Cu2ZnSiSTe3 (Cm), As substituting for Te (site 1 of 2), 1 in 12 / HSE06 hybrid DFT (remark: doubtful: the run may have ended in a false, metastable or unconverged electronic or spin state) / substitution energy E_sub: 1.10 eV
monoclinic VNbO₄ (C2/c) / HSE06 hybrid DFT / calculated widest DOS gap near the Fermi level EF: 2.113 eV / calculated ε(lowest unoccupied) − ε(highest occupied): 2.113 eV / highest spin moment of any atom: 1.621 μ_B
orthorhombic silver aluminum oxide, Y dopant on an Ag site, 1 out of 8 / r2SCAN0 / calculated ε(lowest unoccupied) − ε(highest occupied): 1.933 eV
Rh3Ni4 (I4/mmm), (101) surface, 7.8 Å film / r2SCAN+rVV10 (remark: doubtful: it includes the strain energy of another functional's geometry) / specific surface energy: 2.68 J/m2
tetragonal Ag₂InBS₄(100) surface (I-4), film 13.9 angstroms in thickness / HSE06 hybrid DFT / IP: 5.79 eV
VPd2Zn (P4/mmm), (110) surface, 5.8 Å film / HSE03 (remark: doubtful: it includes the strain energy of another functional's geometry) / specific surface energy: 1.68 J/m2
rhombohedral Sc₇Cl₁₂ (R-3), Y dopant on a Sc site (6-fold site), 1 out of 14 / DFT (PBEsol) / substitution energy E_sub: -0.14 eV
trigonal ordered W₀.₅Mo₀.₅S₀.₇₅Te₁.₂₅ (P3m1), Sb dopant on a S site (site 3 of 3), 1 out of 12 / HSE06 hybrid DFT / calculated ε(lowest unoccupied) − ε(highest occupied): 0.000 eV
gittinsite (CaZrSi₂O₇) / DFT (PBEsol) / calculated widest DOS gap near the Fermi level EF: 4.810 eV / calculated ε(lowest unoccupied) − ε(highest occupied): 4.810 eV
monoclinic Pd₃AgTe (P2₁/m) / DFT (PBEsol) / θD from the mean sound velocity: 204.9 K
orthorhombic Pd₅Cu₃ (Cmmm) / MVS / DOS within ~0.4 eV of EF: 0.854 states/eV per atom
Mg3Y3CuZnAl (P-6), La substituting for Y, 1 in 9 / HSE06 hybrid DFT / DOS within ~0.4 eV of EF: 0.596 states/eV per atom
tetragonal ordered Mg₀.₂Zn₀.₈Rh(110) surface (P4/mmm), film 6.4 angstroms in thickness / HISS / calculated energy gap: 0.00 eV
Fe3Al (Fm-3m), Re substituting for Fe (next to 8 Fe), 1 in 24 / r2SCAN meta-GGA / DOS within ~0.4 eV of EF: 0.812 states/eV per atom / electron spin polarization in an energy window around EF: -46.05 % / highest spin moment of any atom: 2.743 μ_B
trigonal Sc₃GaCN (P-3m1), W dopant on a Sc site (next to 3 C), 1 out of 18 / r2SCAN meta-GGA / DOS within ~0.4 eV of EF: 0.364 states/eV per atom
Sr2P (R-3m) / HISS / calculated energy gap: 0.00 eV
tetragonal K₃CdH₅ (I4/mcm) / PBEsol+D3 / directionally averaged hole effective mass (harmonic mean): 1.843 m_e
trigonal Ba₂H₃I(11-20) surface (P-3m1), film 8.9 angstroms in thickness / DFT (PBEsol) / electron affinity (EA): 1.29 eV
monoclinic Nb₂NiGe₂ (C2/m) / PET-OMat-S (machine-learned potential) / average volume per atom: 15.5 Å3/atom
triclinic Ta₂Sn₃Se₁₀ (P-1) / r2SCAN+rVV10 / DOS within ~0.4 eV of EF: 0.229 states/eV per atom
rhombohedral LiFeSn₂O₆ (R3) / LDA+SOC (remark: doubtful) / conduction-band effective mass: 3.03 m_e
orthorhombic YB(100) surface (Cmcm), film 8.8 angstroms in thickness / DFT (PBEsol) / specific surface energy: 1.78 J/m2
hexagonal Y₆NiSb₂ (P-62m), neutral native Y interstitial, 27-site supercell / HSE06 hybrid DFT / DOS within ~0.4 eV of EF: 0.608 states/eV per atom / electron spin polarization in an energy window around EF: 2.03 % / highest spin moment of any atom: 0.320 μ_B
Ga3SiCPN2 (Pm) / PET-OMat-S (machine-learned potential) / average volume per atom: 13.3 Å3/atom
Mg5HfAg4 (P4/mmm) / HSE06 hybrid DFT / calculated energy gap: 0.00 eV
Nb4SnC2S (P-6m2) / DFT (PBEsol) / C33: 307.6 GPa / C44: 112.2 GPa / ν (Hill average): 0.281 / polycrystalline longitudinal sound velocity: 6.414 km s⁻¹ / vt (polycrystal): 3.540 km s⁻¹ / θD from the mean sound velocity: 481.9 K
monoclinic Mg₈NiB₃₁ (Cm) / r2SCAN meta-GGA / lattice parameter along the a axis: 11.29 Å / b-axis length: 8.724 Å / length of lattice vector c: 9.195 Å
antiperovskite Yb3SnO (Pm-3m) / HSE06 hybrid DFT / DOS within ~0.4 eV of EF: 0.049 states/eV per atom
orthorhombic Ru₃AuAl₄ (Pmmm), Si dopant on an Al site (next to 6 Al and 8 Ru), 1 out of 16 / r2SCAN-L (remark: doubtful: it includes the strain energy of another functional's geometry) / substitution energy E_sub: 0.52 eV
tetragonal YScAgCu (P4mm) / DFT (PBEsol) / heat of formation: -0.27 eV per atom
orthorhombic CaPdIn₂(001) surface (Cmcm), film 7.7 angstroms in thickness / r2SCAN+SOC (remark: doubtful) / DOS within ~0.2 eV of EF: 0.590 states/eV per atom
monoclinic Cs₂CaCd₂Te₄ (C2/m), neutral Te-site vacancy (3-fold site), 36-site supercell, all Δμ = 0 relative to the elemental phases / r2SCAN meta-GGA / formation enthalpy: 2.50 eV